First-principles data

bare Co(0001) slab, F atom (bonded to 3 Co of the surface) of the adsorbed product of the step MoF6 → MoF5* + F*, adsorption density 1.19 nm⁻² by RPBE ΔSCF on r2SCAN+rVV10 geometries (remark: its lab check passed, but had no case like this; the product may have lower forms) → Fermi-referenced F 1s XPS binding energy calibrated to a single measured peak 683.69 eV
reaction MoO(OH)* → MoO* + OH* on Mo/Si-terminated tetragonal MoSi2(110) by harmonic transition-state theory on RPBE//rev-vdW-DF2 → log10 of the forward rate constant in s⁻¹ at 200 °C -5.5, log10 of the forward rate constant in s⁻¹ at 300 °C -2.3, log10 of the forward rate constant in s⁻¹ at 400 °C -0.1, base-10 logarithm of the per-site reverse rate constant in s⁻¹ at 300 °C and unit coverages 8.9
α-quartz SiO2, Hf_{Si}–H_{i}, spin magnetic moments of 1 and 0 μB in charge states 0 and -1, respectively, metastable in charge state 0 by r2SCAN (remark: one charge is never the lowest (negative U); such values missed their lab check) → structural relaxation energy of the q = 0 state from the atomic positions of the q = -1 state 1.91 eV, structural relaxation energy of the q = -1 state from the atomic positions of the q = 0 state 3.02 eV
aqueous cleavage of the Si-O bond of Si(OH)3-OAl(OH)3⁻ (a cluster model of a silicate of Al) by H3PO4, associative pathway, 3 additional explicit waters, etchant concentration 1 mol/L by ωB97M-V/C-PCM//B3LYP-D4 (remark: this method missed its lab check; includes the metal's uptake of water; the metal may hold too few waters; forms with a further bridge, which can be much lower, were left out) → relative Gibbs energy of the post-reaction complex (25 °C, separated reactants as zero) -10.1 kJ mol⁻¹
extra copper atom in a borosilicate glass with four B to 15 Si atoms, defect charge +1, EF at mid-gap, mean over cells (lowest-energy site in each) by HSE06 on r2SCAN geometries (remark: not checked against measurements; the glass is a bond-switching model) → E_sol vs. isolated Cu atom -1.69 eV
3C-SiC in F-43m, cubic, Cu_{i} center, q = +1, n_def = 1 × 10²⁰ cm⁻³, no scattering by free carriers by HSE06 (partly with r2SCAN force constants) + T-matrix and Boltzmann transport (remark: the same calculation in r2SCAN missed its lab check on dopants that give free carriers; the defect's scattering is probably a little low) → mean phonon-defect scattering rate τ⁻¹ at a frequency of 2 THz 0.58 ns⁻¹, mean phonon-defect scattering rate τ⁻¹ at a frequency of 3 THz 5.4 ns⁻¹, mean phonon-defect scattering rate τ⁻¹ at a frequency of 4 THz 59 ns⁻¹, mean phonon-defect scattering rate τ⁻¹ at a frequency of 6 THz 140 ns⁻¹, mean phonon-defect scattering rate τ⁻¹ at a frequency of 8 THz 67 ns⁻¹, mean phonon-defect scattering rate τ⁻¹ at a frequency of 12 THz 79 ns⁻¹
the gas-phase dissociative ionization e⁻ + Ga(OMe)2 → Ga(OMe)⁺ + OCH3 + 2 e⁻ by PBE0-D3(BJ)//ωB97X-D3(BJ) (remark: not checked against measurements) → thermodynamic threshold energy at 0 K 10.29 eV
initially bare MgO(100), after adsorbing 11.4 HF per nm², 1.41 nm² cell by r2SCAN+rVV10 (remark: a rebuilt layer, which a real surface needn't reach) → ⟨q_Bader⟩, added F, CN_Mg = 3 -0.91 e, mean F-Mg bond length for added fluorine bonded to 3 Mg 2.004 Å
an extra Ru atom in borophosphosilicate glass with three B and two P to 14 Si, charge -1, Fermi level at mid-gap, mean over cells' lowest sites by r2SCAN (remark: not checked against measurements; the glass is a bond-switching model) → heat of solution relative to bulk Ru 5.12 eV, E_sol vs. isolated Ru atom -1.15 eV
a-In-Ga-O (cation ratio In:Ga = 1:1), In atom (bonded to 6 O; to 7 O without the defect; 3.28 Å from the defect) at interstitial H (charge -1; as a hydroxyl; nearest metals Ga at 2.4 Å, Ga at 2.5 Å, In at 2.7 Å, In at 2.7 Å and Ga at 2.7 Å) by HSE06 on r2SCAN geometries (remark: such values missed their lab check, which had only other elements; a learned potential made the glass; metals trap two of the electrons, and in HSE06 such forms are almost never as stable as charge +1; includes a lasting rearrangement of the glass) → QCC C_Q for In-115 -174 MHz
(0001) face of beta-Si3N4 carrying 6.0 NH2 sites and 6.0 NH sites per nm², band of the wag of NH2 bonded to Hf and Si (the lower in wavenumber of 2 such; one mode per cell) at the reacting site after the step N-HfCl3* + NH3 → N-HfCl2(NH2)* + HCl (earlier: HfCl4 binds at N-H and loses Cl as HCl), simulation cell of 1.5 nm² by r2SCAN+rVV10 (remark: not checked against measurements; the product may have lower forms) → absolute IR intensity A per cell (E-field perpendicular to the surface) 85 km/mol
gas-phase reaction Al(CH3CH(CH3)O)(CH3)2 + SiH3NHSiH3 → Al(N(SiH3)2)(CH3)2 + CH3CH(CH3)OH, second reactant: a molecular model of an imide bridge; surface modeled: silicon nitride by ωB97M-V//ωB97X-D3(BJ) (remark: not checked against measurements; the saddle lies below the separated products) → activation enthalpy at 298 K relative to the separated reactants on the singlet surface -29.7 kJ mol⁻¹
gaseous HfCp(OH)2, name: (cyclopentadienyl)dihydroxohafnium by ωB97M-V without VV10//ωB97X-D3(BJ) → dipole moment 0.22 D
wurtzite-type GaN with magnesium substituted on 4.17% and zirconium on 4.17% of the cation sites, zero stress, single Ga44Mg2Zr2N48 SQS, lowest-energy unconstrained switching path found, 48 f.u. reversed by r2SCAN+rVV10 → volume per cation site at the transition state 23.62 Å³, (c/a)_TS 1.639, theoretical band-gap energy (at the transition state) 2.1 eV
brookite TiO2 with 3 Hf for Ti in 8 formula units, one quasi-random cell, stress-free by PBEsol (remark: the same calculation in r2SCAN+rVV10 missed its lab check; these methods wrongly put other TiO2 phases below rutile; the brookite cell's phonons weren't tested) → ΔE vs. rutile -37.9 meV per formula unit
two-atom system of uncharged Hf and Ta in free space, ΔE = E_pair − ΣE_atom, lowest electronic state identified by scalar-relativistic r2SCAN (remark: not checked against measurements; lacks spin-orbit coupling, which matters here) → interaction energy at a separation of 1.8 Å 1.123 eV, interaction energy at a separation of 2 Å -1.870 eV, interaction energy at a separation of 2.2 Å -3.039 eV